First-principles data

TASK predicts that Ga substituting for Si near the a-SiO₂/a-InGaZnO₄ interface (at a depth of 0.1 Å in amorphous SiO₂ from interface 1, 4-fold coordinated by O) (remark: one site in one model; the same calculation in HSE06 missed its lab check) has a (0/-1) charge transition level above the VBM of amorphous InGaZnO₄ of 0.13 eV.

HISS predicts that a Si dangling bond (backed by three Si, a centre of the Pb family) near the interface of Si(110) surface covered with SiO₂ (0.7 Å into the Si from interface 2, total charge 0, reaction: Si• + H2 → Si-H + H) (remark: one path at one site in one model; the bonds that change differ from those named; the same calculation in HSE06 missed its lab check) has a reaction energy for infinitely separated reactants and products of 1.10 eV.

B3LYP-D4/C-PCM predicts that the transition state in the aqueous cleavage of the B-O bond of [BF3-OSiH3]⁻ (a cluster model of borosilicate glass) by water (helped by H3PO4) (3 further explicit waters, etchant at 1 mol/L, direct path with no adduct; at this point: B-O forms, B-O breaks and H transfer) has a B-O bond distance (bond to the leaving group) of 2.498 Å, a magnitude of the imaginary frequency ν‡ of 141 cm⁻¹, a d(B–O) of the forming bond of 2.438 Å and an angle between the incoming and leaving groups at the reaction center of 169 deg.

r²SCAN+rVV10 predicts that the reaction Si-O + HF → Si-F + H-O of one molecule with one Si-O bond in a-Na₂Si₂O₅ (attack on Si bonded to 4 O, cleaving one typical 1.61 Å bond to O that bridges 2 Si at 162°) (remark: barely checked against measurements; a learned potential made the glass; other bonds change too; probably about 0.2 eV too low, to judge by coupled cluster on molecules; the search is unsure in glasses with a metal; leaves out any barrier to the bond's final parting; a higher saddle may lie on the way) has an E_TS (vs. free gas + empty glass) of 0.78 eV.

r2SCAN predicts that an O atom (bonded to 1 In and 3 Zn; 3.67 Å from the defect) at interstitial H (charge -1; as H on metal; nearest metals In at 1.8 Å, Zn at 2.5 Å, Zn at 2.6 Å, Zn at 2.7 Å and Zn at 3.2 Å) in amorphous ternary oxide containing indium and zinc in a mole ratio of 1 to 3 (remark: such values missed their lab check; a learned potential made the glass; usually not the lowest form at this charge; the sign means little, as η is near 1) has a ¹⁷O quadrupolar coupling constant C_Q of -1.54 MHz and a η_Q of 0.91.

r²SCAN on HSE06 geometries predicts that Mn incorporated on the Ti sublattice in rutile TiO₂ (charge -1, spin 2, about D2h symmetry, nucleus: O with 2 Ti at 1.89 to 1.98 Å and 1 Mn at 1.95 Å, 1.95 Å from the atom with the most spin, mean of 4 alike) has an oxygen-17 quadrupole coupling constant (QCC) of -2.95 MHz and a N↑ − N↓ in the atom's Voronoi cell of 0.007 electrons.

r2SCAN predicts that the B20 CoSi(001) / 4 atomic planes of hcp Ru(0001) / B20 CoSi(001) junction (listed from the bottom up, matched at 5:15:5 surface cells, strained by up to 1.7%, each crystal's close-packed rows turned from the last one's by 3° then 3°) (remark: this method missed its lab check; an idealized interface) has a work of adhesion (between the lower CoSi and the Ru) of 3.58 J/m².

rev-vdW-DF2 with spin-orbit coupling gives a 6-layer stack of BN in Ab Ca Ab Bc Ab Bc stacking (sites labeled bottom to top, uppercase for anions and lowercase for cations) (remark: not checked against measurements) an E_VBM − E_vac (top-side vacuum, k at 0.98 of Γ→K) of -5.810 eV, a share of the VBM partial charge density in layer 1 from the bottom of 5 %, a share of the VBM partial charge density in layer 2 from the bottom of 93 %, a share of the VBM partial charge density in layer 3 from the bottom of 2 %, a share of the VBM partial charge density in layer 4 from the bottom of 0.00 % and a share of the VBM partial charge density in layer 5 from the bottom of 0.00 %.

r²SCAN+rVV10 on rev-vdW-DF2 geometries gives an ordered monolayer of the carboxylic acid C7H5F9O2 (R-COOH → RCOO* + ½ H2, R = 1H,1H,2H,2H-perfluorohexyl) on bare Ni(111) (3.21 molecules per nm², 1 per cell) (remark: not checked against measurements) a grafting energy per molecule from the vapour onto the ungrafted surface (favourable when negative) of -1.61 eV and a bare-substrate work function of 5.01 eV.

LC-ωPBE-D3(BJ)/SMD//B3LYP-D4 gives the aqueous cleavage of the Ga-N bond of Ga(OH)2(H2O)-NHGa(OH)2(H2O) (a cluster model of GaN) by oxalic acid (3 further explicit waters, etchant at 1 mol/L, a path on which the metal first binds the new group) (remark: this method missed its lab check; the change with temperature is unreliable; rough, as its top isn't a saddle; the metal has fewer neighbors than in many solids, so may react far more easily than its film; the metal may hold too few waters; ωB97M-V's barriers on metals are below measured ones; forms with a further bridge, which can be much lower, were left out) a common logarithm of the transition-state theory (TST) rate per bond per second in 1 molar etchant at 80 °C of 1.1.

rev-vdW-DF2 gives scission of chemisorbed Ni(NO) into adsorbed Ni and adsorbed NO on Al-terminated Ni₂Al₃(101̄1) (remark: this method puts whole depositions too far uphill; a ligand is bound by another atom than usual) a ΔE of reaction with adsorbates at infinite separation of -1.05 eV.

rev-vdW-DF2 predicts that adsorbed PH₂ → adsorbed PH + adsorbed H on η2-CuAl(001) with Al/Cu termination, lattice axes labelled so that b < c < a (remark: this method missed its lab check) has an E_a from the adsorbed reactant of 0.93 eV.

r²SCAN+rVV10 on rev-vdW-DF2 geometries gives an ordered monolayer of the carboxylic acid C5H10O2 (R-COOH → RCOO* + ½ H2, R = butyl) on bare Nb(110) surface (surface density 5.21 molecules per nm², 2 in each cell) (remark: not checked against measurements; a carboxylate has bent over, and binds through its carbon too) a grafting energy per molecule from the vapour onto the ungrafted surface (favourable when negative) of -3.54 eV.

HSE06 predicts that H interstitial in 1:1:1 (In:Ga:Sn) amorphous In-Ga-Sn oxide (remark: a learned potential made the glass; not checked against measurements) has a σ_sites of the minimum single-hop proton hopping barrier to another O, q = +1 of 0.31 eV.

rev-vdW-DF2 predicts that CH₃* on Si-terminated NiSi₂(111) precovered by CH₂CHCH₂* at 5.2 nm⁻² (supercell area of 1.15 nm²) (remark: the surface itself rearranges; the layer has a lower arrangement that the search missed; the search may have missed a lower arrangement of the layer) has a shortest C–Si bond length between adsorbate and surface of 1.90 Å and a d(C–H) in the adsorbate of 1.10 Å.

HSE06 on r²SCAN geometries predicts that an O atom (bonded to 2 Ga and 1 Zn; 3.05 Å from the defect) at an O vacancy holding two H (charge +2; as one H on metal and a hydroxyl; the missing O was bonded to 1 In, 2 Ga and 1 Zn; nearest metals Ga at 1.8 Å, Ga at 2.3 Å, In at 2.4 Å, Zn at 2.8 Å and Ga at 3.4 Å) in amorphous In-Ga-Zn oxide (In:Ga:Zn = 2:3:1) (remark: such values missed their lab check; a learned potential made the glass; the sign means little, as η is near 1) has a ¹⁷O quadrupolar coupling constant C_Q of 4.26 MHz.

r²SCAN+rVV10 gives the reaction O-GaEt2* + N2O → O-GaEt(OEt)* + N2 (oxidant's insertion; following O-H* + GaEt3 → O-GaEt2* + C2H6; the grafted Ga is bonded to one O and one OH of the surface) on OH-terminated α-cristobalite SiO₂(101) with 4.9 OH nm⁻² as single silanols (cell area 1.63 nm²) (remark: not checked against measurements) an adsorption energy prior to reaction (negative values indicate binding) of -0.26 eV, an energy of the separated products relative to the separated reactants of -3.15 eV, a reaction energy ΔE_r before product desorption, referenced to the separated reactants of -3.29 eV and a desorption energy of the gas-phase product of 0.15 eV.

HSE06 gives Cu incorporated on the Zn sublattice next to S incorporated on the O sublattice in wurtzite ZnO (q = +1, S = 1, approx. Cs point group) a summed spin population Σρ(Cu) of 0.90 electrons, a summed spin population Σρ(O) of 0.67 electrons, a summed spin population Σρ(S) of 0.38 electrons and a summed spin population Σρ(Zn) of 0.05 electrons.

ωB97X-D3(BJ) predicts that gas-phase ligand exchange between Ga(CH₃)₃ and GeH₄ to form GaH(CH₃)₂ and GeH₃CH₃ has a d(Ga-C) for the reacting bond of reactant 1 of 1.97 Å, a Ga–C Mayer bond order in the first reactant (reacting bond) of 1.03, a q_Hirshfeld(Ga) in the first reactant of 0.52 e, a r(Ge-H) for the reacting bond of reactant 2 of 1.53 Å, a Mayer bond order of the reacting Ge-H bond in the second reactant of 0.96 and a Hirshfeld charge of the germanium atom in the second reactant of 0.24 e.

r2SCAN gives a (110)-oriented surface of Au (Fm3̄m, no. 225) (slab thickness 16.0 Å, stepped cleavage surface, lateral cell dimensions 2.92 × 8.25 Å, Au at depth 1.12 Å from the uppermost atom) a q_Bader of -0.01 e and a nearest-neighbor Au-Au distance of 2.794 Å.

r2SCAN predicts that dissolved Pt in ZrSi2 (Cmcm) (rich limits set by the pure elements or spontaneous vacancies, ignoring other compounds) (remark: not checked against measurements) has an activation energy for interstitial diffusion at equilibrium under Zr-rich conditions, referenced to the most stable site of 3.77 eV and an activation energy for interstitial diffusion at equilibrium under Si-rich conditions, referenced to the most stable site of 2.97 eV.

rev-vdW-DF2 gives a single Sn adatom on TiN(111), with a full layer of O in the places of the next N (remark: the same calculation in r2SCAN+rVV10 missed its lab check on metal adatoms; an idealized termination) an adsorption energy relative to the free atom (negative = bound) of -3.133 eV.

r2SCAN gives an O atom (neighbours Zn at 1.90 Å (which has 3 O), Zn at 1.97 Å (4 O), Zn at 2.02 Å (4 O), Zn at 2.05 Å (4 O); 2.74 Å from the defect) at an O vacancy (charge +2; the missing O was bonded to 1 Ga and 3 Zn; nearest metals Zn at 2.3 Å, Zn at 2.5 Å, Zn at 2.6 Å, Ga at 2.8 Å and Zn at 3.2 Å) in a-In–Ga–Zn–O with cation ratio In:Ga:Zn = 1:3:6 (remark: not checked against measurements; a learned potential made the glass; includes a lasting rearrangement of the glass; without the cell's charged background, about 0.2 eV higher per unit of positive charge; with the core hole its sign may differ) an initial-state O 1s core-level shift (CLS) from the mean O binding energy in the defect-free film of 0.68 eV and an initial-state O 1s core-level binding energy shift relative to the same atom in the defect-free structure of 0.52 eV.

rev-vdW-DF2 predicts that an adlayer of dmap on Al/Cu-terminated θ-CuAl2(101) (1.41 nm² cell, dmap: 1-dimethylamino-2-propoxide) (remark: not checked against measurements) has a coverage-dependent average formation energy per adsorbate, θ = 0.7 nm⁻², relative to CH₄, H₂O, NH₃ and H₂ in the gas phase of 2.43 eV, a coverage-dependent average formation energy per adsorbate, θ = 1.4 nm⁻², relative to CH₄, H₂O, NH₃ and H₂ in the gas phase of 2.69 eV, a coverage-dependent average formation energy per adsorbate, θ = 2.1 nm⁻², relative to CH₄, H₂O, NH₃ and H₂ in the gas phase of 2.84 eV and a coverage-dependent average formation energy per adsorbate, θ = 4.3 nm⁻², relative to CH₄, H₂O, NH₃ and H₂ in the gas phase of 3.27 eV.